Task: estimate the transition-state theory on HSE06-D3(BJ)//r2SCAN+rVV10 result for the reaction O-H* + MoCl5 → O-MoCl4* + HCl on non-crystalline SiO$_{2}$ with 4.1 surface OH groups per square nanometer (10 Pa gas pressure, 1.45 nm² cell) (remark: r2SCAN+rVV10 missed its lab check on sticking probabilities; a lower path may exist; one patch of a glass that a learned potential made; the slab has a lower form).
Answer: Arrhenius E$_{a}$ of the reaction from the adsorbed state at 250 °C 0.59 eV, log10 of the surface reaction rate constant relative to the adsorbed state, k in s⁻¹, T = 250 °C 7.6, log10(k$_{rev}$/s⁻¹) at 250 °C 9.3 and log10 of the reaction probability per impingement at T = 250 °C -0.3

Task: estimate the transition-state theory on rev-vdW-DF2//r2SCAN+rVV10 result for the reaction N-H* + HfCl4 → N-HfCl3* + HCl at a full inhibitor layer of dichlorodimethylsilane (bound by SiMe2Cl2 + H* → SiC2H6Cl* + HCl; 2.6 per nm²), less one molecule per cell, on amorphous Si3N4 with 4.3 NH2 and 4.3 NH per nm² (1.16 nm² cell, gas at 10 Pa) (remark: not checked against measurements; from a constrained structure, not a true saddle; its edge-sharing tetrahedra may be unusually reactive; one patch of a glass that a learned potential made; the products lie above the transition state; the slab has a lower form; with estimated vibrations).
Answer: Arrhenius E$_{a}$ of the reaction from the adsorbed state at 250 °C 1.06 eV, log10 of the surface reaction rate constant relative to the adsorbed state, k in s⁻¹, T = 250 °C 2.9 and log10 of the reaction probability per impingement at T = 250 °C -3.0